{"formula": "rhombohedral silicon oxide phosphate (Si5O(PO4)6)", "sg": "R-3, #148", "case": "nitrogen on the oxygen site (NO), 18f (0.02, 0.82, 0.41), growth conditions giving the lowest defect formation energy", "xc": "r2SCAN with HSE06 band edges", "formation energy with the Fermi level at midgap [eV]": 1.48}